When AgCo in R-3m is calculated with GGA-PBEsol, the V/N is 13.7 Å^3/atom.
When IrAgCo in Imm2 is calculated with GGA-PBEsol, the V/N is 14.0 Å^3/atom.